## TiAgCu (I4mm)
DFT-HSE06 results
lowest optical phonon at the zone centre (negative if imaginary): 167.2 cm⁻¹

## Na2WO4 (Fd-3m)
DFT-PBEsol results
lowest optical phonon at the zone centre (negative if imaginary): 89.79 cm⁻¹
mean lattice thermal conductivity at 300 K: 2.117 W/(m K)
mean lattice thermal conductivity at 300 K with a single isotope of each element: 2.131 W/(m K)

## Zn2Si2Bi3Sb (C2)
DFT-r2SCAN results
lowest optical phonon at the zone centre (negative if imaginary): 40.07 cm⁻¹

## Co2NiSi3P6 (C2), 8 GPa
MACE-MPA-0 (machine-learned potential) results
lowest optical phonon at the zone centre (negative if imaginary): 59.59 cm⁻¹

## AgMn2GaTe4 (I-42m)
DFT-PBEsol results
remark: not the ground state
lowest optical phonon at the zone centre (negative if imaginary): 35.89 cm⁻¹

## AcScF6 (R-3m), at 8 GPa
DFT-r2SCAN results
lowest optical phonon at the zone centre (negative if imaginary): -120.9 cm⁻¹
mean electronic relative permittivity: 2.627
long-wavelength refractive index (mean over directions): 1.621
birefringence (extraordinary less ordinary index): 0.033

## Na2MoBr6 (R-3)
rVV10 results
lowest optical phonon at the zone centre (negative if imaginary): 31.75 cm⁻¹

## SrCa3Ag6Ga2 (R3m)
DFT-r2SCAN results
lowest optical phonon at the zone centre (negative if imaginary): 52.34 cm⁻¹

## NiAuCu2 (R3m)
EAM (force field) results
lowest optical phonon at the zone centre (negative if imaginary): 51.79 cm⁻¹

## HfNbSi (Ima2)
DFT-PBEsol results
lowest optical phonon at the zone centre (negative if imaginary): 121.4 cm⁻¹
electron-phonon coupling constant λ: 0.372
electrons' mean free path at 300 K: 5.343 nm

## AlSiS3 (P-31m)
PET-OMat-S+D3(BJ) (machine-learned potential) results
lowest optical phonon at the zone centre (negative if imaginary): 140.3 cm⁻¹

## TaCoIrAl (Pmmm)
MACE-MPA-0 (machine-learned potential) results
lowest optical phonon at the zone centre (negative if imaginary): 76.27 cm⁻¹

## base-centered orthorhombic (BCO) NiTi, -1.5% biaxial strain in (001), no Poisson relaxation
DFT-r2SCAN results
lowest optical phonon at the zone centre (negative if imaginary): 159.5 cm⁻¹

## ScFeB2O6 (R-3)
DFT-r2SCAN results
remark: not the ground state
lowest optical phonon at the zone centre (negative if imaginary): 200.6 cm⁻¹

## Al5P2As3 (C2)
DFT-r2SCAN results
lowest optical phonon at the zone centre (negative if imaginary): 129.1 cm⁻¹

## GePb2 (P3m1)
DFT-r2SCAN results
lowest optical phonon at the zone centre (negative if imaginary): 14.14 cm⁻¹